r2SCAN run on Si substituting for Co at the Σ9 (221)[1-10] symmetric tilt grain boundary in fluorite CoSi2, 2.36 solute atoms per nm² finished: closest Si-Si approach = 2.34 Å, minimum Si-Co distance = 2.36 Å, Bader charge q_B of the Si impurity = -0.12 e, expansion normal to the boundary relative to the clean boundary = 0.10 Å
transition-state theory on r2SCAN+rVV10 run on amorphous SiO2 after drying, with exposed, strained Si and a free OH coverage of 1.4 per nm², reaction SnCl4 → SnCl3* + Cl*, 1.45 nm² cell, gas at 10 Pa (remark: this method missed its lab check on sticking probabilities; an unconfirmed saddle; one patch of a glass that a learned potential made; the slab has a lower form; with estimated vibrations) finished: log10 of the frequency factor for reaction of the adsorbed molecule in s⁻¹ at 250 °C = 13.1, log k (base 10, k in s⁻¹) for the surface reaction from the adsorbed state at 250 °C = 6.9
r2SCAN+rVV10 run on BuNH2 adsorbed on Ru(0001), with a quarter layer of O in hcp hollows (2×2), coverage 0.99 per nm², intact (remark: not checked against measurements) finished: electronic adsorption energy ΔE_ads, exothermic negative = -1.97 eV
PBE0-D3(BJ) on a saddle from the learned potential OrbMol-v2 run on the gas-phase oxygen transfer RuOF4 + CO → RuF4 + CO2 (remark: not checked against measurements; DFT didn't confirm this saddle) finished: singlet transition-state energy without ZPE relative to the free reactants = 100.4 kJ/mol, transition-state electronic energy relative to the separated reactants (quintet path) = 148.3 kJ/mol
HSE06 run on wurtzite AlN with Mg on 8.33% of the cation sites and Si on 8.33% of the cation sites, stress-free, one quasi-random Al40Mg4Si4N48 cell (remark: the same calculation in r2SCAN+rVV10 missed its lab check) finished: ordinary component of the high-frequency dielectric tensor, E ⊥ c = 4.15, out-of-plane optical dielectric constant (parallel to c) = 4.33
r2SCAN+SOC run on LaNiPO (P4/nmm), r2SCAN structure finished: Sharvin conductance per unit area through the (001) plane = 0.0366 ×10¹⁵ S/m², Sharvin conductance per unit area through the (100) plane = 0.572 ×10¹⁵ S/m², Sharvin conductance per unit area through the (110) plane = 0.538 ×10¹⁵ S/m², Sharvin conductance per unit area through the (101) plane = 0.514 ×10¹⁵ S/m², Sharvin conductance per unit area through the (111) plane = 0.509 ×10¹⁵ S/m²
LDA run on perovskite SrTiO3 with 2 Sr replaced by Ca in a supercell of 8 formula units, one quasi-random cell, stress-free, space group Pmm2, pseudocubic axes a ≤ b ≤ c (remark: the same calculation in r2SCAN+rVV10 missed its lab check; the perovskite cell's tilts and polarity may come from its cation order; the cell is polar, so this may be a frozen ferroelectric's response; omits the quantum motion that keeps real SrTiO3 non-polar) finished: ω_soft (E ∥ a) = 69 1/cm, soft phonon frequency for polarization along b = 80 1/cm, soft-mode frequency (E ∥ c) = 56 1/cm, soft-mode fraction of the ionic dielectric tensor component ε_ion,aa = 0.56, proportion of the ionic dielectric response along b arising from the soft phonon = 0.46, soft-mode fraction of the ionic dielectric constant along c = 0.60
LAK on r2SCAN geometries run on Hf-doped InGaZnO4 (R3m, 6.25% of In sites, 7.7×10²⁰ cm⁻³), crystal with Ga and Zn in separate layers, periodic array of neutral dopants, at the undoped r2SCAN lattice, site symmetry 3m, no spin-orbit coupling (remark: not checked against measurements; another form is close in energy, and other methods may prefer it) finished: Fermi level position with respect to the conduction band edge (E_F − E_c) = 0.950 eV
harmonic transition-state theory on optB88-vdW//rev-vdW-DF2 run on elementary step MoF2* → MoF* + F* on C-covered Mo(110) with 10.7 preadsorbed C atoms per nm², 1.12 nm² cell (remark: the same calculation in rev-vdW-DF2 missed its lab check on clean surfaces' barriers; the surface itself rearranges; the layer rearranges into a higher form than its reference, and a lower one may exist; the layer has a lower arrangement that the search missed; may include a further rebuilding of the surface; the saddle is mainly another motion than the bond's breaking) finished: log10 of the forward rate coefficient in s⁻¹ at 200 °C = 7.1, log10 of the forward rate coefficient in s⁻¹ at 300 °C = 8.1, log10 of the forward rate coefficient in s⁻¹ at 400 °C = 8.8
r2SCAN on HSE06 geometries run on monoclinic zirconium dioxide, Zr-site vacancy (V(Zr)), charge -1, spin 1/2, about C1 symmetry, nucleus: Zr with 7 O at 1.92 to 2.75 Å, 2.75 Å from the atom with the most spin (remark: the state is in doubt) finished: ⁹¹Zr nuclear quadrupole coupling constant (NQCC) = -64.7 MHz, integrated spin magnetization in the atom's Voronoi volume = -0.005 electrons
rev-vdW-DF2 run on NH2 adsorbed on Ir(111) precovered with 1.9 acac per nm², 1.61 nm² cell, acac: acetylacetonate finished: closest N(ads)–Ir(surf) contact = 2.10 Å, N-H bond length of the adsorbed species = 1.02 Å
ωB97M-V//PBE0-D3(BJ) run on gas-phase reaction Ge(OtBu)4 → Ge(OtBu)3 + OtBu (remark: not checked against measurements) finished: bond dissociation energy at 298 K (as an enthalpy) = 394.6 kJ/mol, ΔG (298 K, 1 bar) = 328 kJ/mol, ΔG (500 K, 1 bar) = 282 kJ/mol, ΔG (700 K, 1 bar) = 235 kJ/mol
harmonic transition-state theory on RPBE//rev-vdW-DF2 run on *AlCl4 → *AlCl3 + *Cl on RuAl(100) (Al-terminated) finished: log10 of the forward rate coefficient in s⁻¹ at 200 °C = 11.1, log10 of the forward rate coefficient in s⁻¹ at 300 °C = 11.4, log10 of the forward rate coefficient in s⁻¹ at 400 °C = 11.6, log10 of the reverse rate constant in s⁻¹ at 300 °C, per site at unit coverages = 8.7
r2SCAN run on polar orthorhombic HfO2 (space group 29) with cation-site Fe at 6.25% and compensating O vacancies on 1.56% of the O sublattice, stress-free, one quasi-random Hf30Fe2O63 cell, uniform polarization reversal with oxygen crossing the cation planes, through Pbcm (remark: not checked against measurements) finished: ferroelectric switching energy barrier = 163.0 meV per formula unit, energy of the switched state relative to the initial state, with the dopant sites unchanged = 3.1 meV per formula unit, P_s = ΔP/2 along the c axis = 70.4 μC cm⁻²
r2SCAN run on amorphous In-Ga-Zn oxide (In:Ga:Zn = 10:1:1), O atom (bonded to 3 In and 1 Ga; 3.24 Å from the defect) at interstitial H (charge -1; as H on metal; nearest metals In at 2.0 Å, In at 2.0 Å, In at 2.5 Å, In at 3.0 Å and Zn at 3.1 Å) (remark: not checked against measurements; a learned potential made the glass; usually not the lowest form at this charge; without the cell's charged background, about 0.2 eV higher per unit of positive charge; with the core hole its sign may differ) finished: O 1s binding energy shift without final-state effects, relative to the O average in the defect-free film = -0.26 eV, initial-state O 1s core-level shift (CLS) from the same atom's binding energy in the pristine structure = -0.05 eV
LAK on r2SCAN geometries run on amorphous InGaZnO4 (cooled at 270 K/ps), O atom (bonded to 3 Ga; 3.06 Å from the defect) at an O vacancy holding one H (charge -1; as H on metal; the missing O was bonded to 2 In and 1 Ga; nearest metals Ga at 1.6 Å, In at 2.1 Å, In at 2.7 Å, Ga at 3.5 Å and Ga at 3.6 Å) (remark: such values missed their lab check; a learned potential made the glass; it may ionize in a larger cell; metals trap two of the electrons, and in HSE06 such forms are almost never as stable as charge +1) finished: ¹⁷O quadrupole coupling C_Q (eQV_zz/h) = 6.54 MHz
r2SCAN+rVV10 run on non-crystalline Si3N4 with 4.3 surface NH2 and 4.3 surface NH per square nanometer, reaction [C2F3O2]* + Ru(tmm)(CO)3 → [C2F3O2]Ru(tmm)(CO)2* + CO (Ru(tmm)(CO)3 = tricarbonyl(trimethylenemethane)ruthenium) at a full inhibitor layer of CF3COOH (bound by CF3COOH + NH2* → C2O2F3* + NH3; 3.4 per nm²), less one molecule per cell,, 1.16 nm² cell (remark: not checked against measurements; its edge-sharing tetrahedra may be unusually reactive; one patch of a glass that a learned potential made; the separated products may be too high; the slab has a lower form) finished: energy of the separated products relative to the separated reactants = 1.01 eV
PBEsol on rescaled r2SCAN geometries run on titanium aluminide (TiAl) (P4/mmm, no. 123), S bound to the Ti vacancy (remark: not checked against measurements; run without spin, though r2SCAN would give the crystal moments) finished: log10 of the vacancy-to-host-atom ratio at which half of the sulfur is trapped at 100 °C = -31.6, log10 of the vacancy-to-host-atom ratio at which half of the sulfur is trapped at 400 °C = -18.1, log10 of the vacancy-to-host-atom ratio at which half of the sulfur is trapped at 800 °C = -11.8
RPBE//rev-vdW-DF2 run on reaction PtF6(g) + 5/4 Si2H6(g) → PtSi(s) + 3/2 SiF4(g) + 15/4 H2(g), per PtF6 consumed (remark: this method missed its lab check, putting depositions too far uphill) finished: electronic reaction energy ΔE_r = -16.96 eV, Gibbs free energy of reaction at 200 °C and 1 bar partial pressure of each gas = -18.43 eV, Gibbs free energy of reaction at 300 °C and 1 bar partial pressure of each gas = -18.71 eV, Gibbs free energy of reaction at 400 °C and 1 bar partial pressure of each gas = -19.00 eV
HSE06 (partly with r2SCAN force constants) + T-matrix and Boltzmann transport run on gallium(III) nitride (GaN), Mg in an interstitial position (Mg(i)), charge +2, no free-carrier scattering, 1e20 defects/cm³ (remark: the same calculation in r2SCAN missed its lab check on dopants that give free carriers; the defect's scattering is probably a little low) finished: average inverse phonon lifetime due to defects at 1 THz = 0.045 ns⁻¹, average inverse phonon lifetime due to defects at 1.5 THz = 0.26 ns⁻¹, average inverse phonon lifetime due to defects at 2 THz = 0.96 ns⁻¹, average inverse phonon lifetime due to defects at 3 THz = 9.1 ns⁻¹, average inverse phonon lifetime due to defects at 4 THz = 110 ns⁻¹, average inverse phonon lifetime due to defects at 6 THz = 110 ns⁻¹
LC-ωPBE-D3(BJ)/SMD//B3LYP-D4 with no outer waters run on the aqueous conversion of [Ru(C4H3O6)(H2O)3] (octahedral, doublet, ligand bound by 1 alcohol O and 2 carboxyl O, protonated at alcohol O) to [Ru(C4H4O6)(OH)(H2O)3] (octahedral, doublet, ligand bound by 1 alcohol O and 1 carboxyl O, protonated at alcohol O and carboxyl O), balanced by liquid water; ligand, in any protonation state: L-tartrate (remark: not checked against measurements) finished: standard ΔG at 25 °C = 28.4 kJ/mol
r2SCAN ΔSCF on HSE06 geometries run on nitrided SiO2/4H-SiC (polar faces), C atom (bonded to 1 H at 1.10 Å and 3 Si at 1.92 to 1.96 Å; bonded to the added H; 3.9 Å into the 4H-SiC from the interface at the Si face (0001) of 4H-SiC) at interstitial H (charge +1; 4.5 Å into the 4H-SiC from the interface at the Si face (0001) of 4H-SiC) in a stack (remark: atoms' shifts narrowly missed their lab check; one small model of the interface) finished: C 1s binding energy shift with respect to the same atom without the defect = 1.78 eV
r2SCAN+rVV10 run on SiF2 on bare C54-phase TiSi2(001), coverage 0.64 per nm², intact (remark: not checked against measurements; the thin slab distorts; the surface is metastable, as it has a lower form; a bond of the surface opens) finished: electronic adsorption energy ΔE_ads, exothermic negative = -2.65 eV
PBE0-D3(BJ)//ωB97X-D3(BJ) run on electron-attachment-induced dissociation of gaseous RuF into Ru⁻ and a neutral fluorine atom (remark: not checked against measurements; includes a large, rough spin-orbit shift; an atom's spin-orbit lowering may be too small) finished: thermodynamic energy threshold E_thr at 0 K = 3.42 eV
ωB97M-V//ωB97X-D3(BJ) run on dissociation of an isolated ReO2F3 molecule into ReOF3 and O⁻ upon capture of a free electron (remark: not checked against measurements) finished: thermodynamic energy threshold E_thr at 0 K = 3.93 eV
r2SCAN-D4/SMD//B3LYP-D4 run on the aqueous cleavage of the Ge-O bond of Ge(OH)3-OGeH3 (a cluster model of GeO2) by acid hydrolysis with H3O⁺, 3 further explicit waters, etchant at 1 mol/L, associative path (remark: this method missed its lab check; the change with temperature is unreliable; probably too high, as the hydronium must stay beside the bond) finished: per-bond log10 TST rate (rate in s⁻¹) for 1 M etchant at T = 80 °C = 4.3, per-bond log10 TST rate (rate in s⁻¹) for 1 M etchant at T = 160 °C = 3.7
r2SCAN run on monoclinic hafnia, C in an interstitial position (C(i)), net spin 1 μB at charge +1 and 0 μB at charge 0 (remark: such values missed their lab check) finished: relaxation energy in charge state +1, from the equilibrium geometry of charge state 0 = 1.47 eV, S_HR in charge state +1, from the geometry of charge state 0 = 35, ħΩ (charge +1, +1/0 configuration coordinate) = 37 meV, relaxation energy in charge state 0, from the equilibrium geometry of charge state +1 = 1.43 eV, S_HR in charge state 0, from the geometry of charge state +1 = 30, ħΩ (charge 0, +1/0 configuration coordinate) = 43 meV
r2SCAN run on Cu replacing Al at the Σ3 (112) symmetric tilt boundary about [1-10] in Cu3Au-type Al3Sc, substituting for Al 2.8 Å from the boundary plane, one solute atom per 1.64 nm² (remark: not checked against measurements) finished: energy change on moving the solute from a substitutional site in bulk Al3Sc to the segregation site = 0.03 eV
ωB97M-V/C-PCM//B3LYP-D4 run on the aqueous cleavage of the Si-O bond of SiF3-OSiH3 (a cluster model of SiO2) by water (helped by H3PO4), 3 further explicit waters, etchant at 1 mol/L, associative path (remark: this method missed its lab check; in ωB97M-V/SMD it lies below a neighboring minimum, so is no barrier from that side) finished: Gibbs free energy of the second transition state (H transfer) relative to the separated reactants at 25 °C = 23.4 kJ/mol, ΔG‡ for H transfer via TS3 measured from the separated reactants at 25 °C = 29.7 kJ/mol
r2SCAN molecular dynamics run on bare (100) face of W, one impact of a neutral 8 eV He atom, incident along the normal, on a line that passes 1.86 Å from W at the top and 1.99 Å from W at the top, slab at 0 K, depths below the host's highest atom, negative above it (remark: one trajectory, not a mean) finished: E_kin,proj(t = 22.8 fs) = 1.37 eV, E_kin,proj(t = 26.6 fs) = 1.93 eV, E_kin,proj(t = 40.8 fs) = 3.51 eV, E_kin,proj(t = 49.3 fs) = 6.19 eV, E_kin,proj(t = 53 fs) = 6.58 eV, E_kin,proj(t = 60.2 fs) = 6.80 eV
r2SCAN+rVV10 run on bare α-Al2O3 (0001) substrate, surface Al atom (bonded to 5 O; 1.5 Å below the adsorbate-free surface's top heavy atom) beside intact adsorbed SiHCl3, coverage 0.73 per nm² (remark: at best metastable, as a reacted form is lower; a bond of the surface opens) finished: shortest Al–O bond length = 1.81 Å, distance from Al to its farthest bonded O neighbor = 1.89 Å
RPBE on r2SCAN geometries run on Al_i in amorphous MoN, relaxed from the largest voids, mean over sites (remark: not checked against measurements; a learned potential made the glass) finished: solution energy referenced to bulk Al = -0.90 eV